## V-W-Mn-Co compound VWMnCo9 in R3m
Meep, on r2SCAN results
contrast of the mask's dense lines: 92.5 %
mask's difference in best focus between two pitches: 13.6 nm

## Fe3Pd13 in Amm2
Meep, on r2SCAN results
contrast of the mask's dense lines: 94.2 %
mask's difference in best focus between two pitches: 14.4 nm

## Ti4MoC4N in R-3m
Meep, on r2SCAN results
contrast of the mask's dense lines: 95.0 %
mask's difference in best focus between two pitches: 5.5 nm

## Ca-Ni-In compound Ca4Ni3In16 in P4/mmm
Meep, on r2SCAN results
contrast of the mask's dense lines: 92.9 %
mask's difference in best focus between two pitches: 17.1 nm

## Pd-Ag compound PdAg7 in Fm-3m
Meep, on r2SCAN results
contrast of the mask's dense lines: 95.8 %
mask's difference in best focus between two pitches: 11.3 nm

## Cs-Na-Au compound Cs8NaAu6 in R-3
Meep, on r2SCAN results
contrast of the mask's dense lines: 97.7 %
mask's difference in best focus between two pitches: 10.8 nm

## Zr4C2O in C2/m
Meep, on r2SCAN results
contrast of the mask's dense lines: 96.7 %
mask's difference in best focus between two pitches: 6.1 nm

## orthorhombic MnNiGe in Pnma
Meep, on r2SCAN results
contrast of the mask's dense lines: 95.7 %
mask's difference in best focus between two pitches: 6.7 nm

## Cu2CdSnTe4 in I-42m
Meep, on r2SCAN+rVV10 with the gap of HSE06 results
contrast of the mask's dense lines: 95.0 %
mask's difference in best focus between two pitches: 6.3 nm

## Np-In compound NpIn3 in Pm-3m
Meep, on r2SCAN results
contrast of the mask's dense lines: 92.4 %
mask's difference in best focus between two pitches: 14.0 nm

## In2Sn3Sb2 in Pnnm
Meep, on r2SCAN+rVV10 results
contrast of the mask's dense lines: 93.6 %
mask's difference in best focus between two pitches: 18.7 nm